Q: What does PBEsol give for rhombohedral FeNaSb2O6 (R3) (remark: not the ground state; doubtful: it relaxed to a cell whose proportions differ from the given one's by over 8%)?
A: The electron effective mass m* is 1.40 m0.

Task: estimate the rev-vdW-DF2 result for hexagonal Ga2MgSiO6 (P-6m2).
Answer: V/N 10 A^3/atom

Task: estimate the PBEsol result for Pd3PtNi6 (Pm) (Pm order with 54% unlike pairs).
Answer: net magnetization 0.5 μ_B/atom

Q: What does TM give for triclinic Sn2Ag5 (P-1) (+0.8% biaxial strain in the (010) plane)?
A: The theoretical VBM–CBM gap is 0.0 eV.

Task: estimate the PBEsol result for cubic VZrBaSrO6 (F-43m).
Answer: net magnetization 0.1 μ_B/atom

Task: estimate the LAK result for monoclinic NiCoGeSi (Pm) (-0.5% biaxial strain in the (001) plane).
Answer: D(E) averaged from about 0.2 eV below to about 0.2 eV above EF 0.298 states/eV per atom

Task: estimate the BEEF-vdW result for monoclinic Al5NiWTi (P2).
Answer: V/N 15 A^3/atom

Q: What does PBEsol give for tetragonal V2Ni2Si3Ge (P4mm)?
A: The ΔEf is -0.3 eV per atom.